DFT results

With r2SCAN meta-GGA, we obtain for In2RaO4 (Fd-3m) a cell volume per atom of 16.6 A^3/atom.